DFT results

r2SCAN predicts that rhombohedral TmHfN2 (R-3m) has a ρλ of 11.7 10⁻¹⁶ Ω m², a resistivity–mean free path product along the most favorable axis of 10.7 10⁻¹⁶ Ω m², a resistivity × electron MFP, worst axis of 12.2 10⁻¹⁶ Ω m² and a charge-current spin polarization Pj (majority spin positive) of 0.00 %. r2SCAN gives orthorhombic Zr2Si3Se (Cmcm) a bulk elastic modulus of 115 GPa. r2SCAN gives an orthorhombic ZrRuB(210) slab (Pmma) an electron work function of 3.47 eV. r2SCAN gives the (11-20) surface of Y2RuIr3 (R-3m) a surface energy γ of 2.18 J/m^2. r2SCAN gives orthorhombic Y3HfN4 (Cmmm) a mean atomic volume of 13.7 Å^3/atom. r2SCAN gives a tetragonal TiNb3SiS4(110) slab (I4/mcm) an electron work function of 5.40 eV. r2SCAN gives the (110) surface of half-Heusler LiGaSn (F-43m) a surface energy γ of 0.81 J/m^2. r2SCAN gives Pd5In2Ge (Pbam) a heat of formation of -0.54 eV per atom.